DFT results

Task: estimate the HSE06 result for Si_Hf-Al_Hf in monoclinic hafnium oxide (charge 0, spin 1/2, about C1 symmetry, nucleus: Hf with 7 O at 2.05 to 2.20 Å, 2.2 Å from the atom with the most spin) (remark: a lower, rearranged state exists; the isotropic part lacks core polarization).
Answer: isotropic hyperfine coupling constant of ¹⁷⁷Hf -18.3 MHz and dipolar ¹⁷⁷Hf hyperfine coupling constant T (A∥ = a_iso + 2T) -0.95 MHz